Compound & Symmetry & System & Theory & Remark & Result \\
\hline
Al$_{2}$CNOSc & R$\bar{3}$m & - & DFT-PBEsol & without LO-TO splitting & ω$_{max}$(Γ) 745 cm-1 \\
NbTaS3Se & P3m1 & - & r2SCAN+rVV10 & - & volume per atom 20 Å3/atom \\
Au$_{2}$BaLaSn$_{2}$ & P$\bar{3}$m1 & - & DFT-PBEsol & - & ρλ figure of merit for basal-plane transport 27.35 10⁻¹⁶ Ω m²; (ρλ)_c 29.37 10⁻¹⁶ Ω m²; Poisson's ratio (Voigt–Reuss–Hill average) 0.278; aggregate compressional wave velocity V$_{P}$ 3.231 km/s; polycrystalline shear wave velocity 1.793 km/s; Θ$_{D}$ (elastic) 196.7 K \\
ClF$_{6}$K & R$\bar{3}$ & +1.5% uniaxial strain along [11-20] & HISS & - & calculated E$_{gap}$ 4.9 eV \\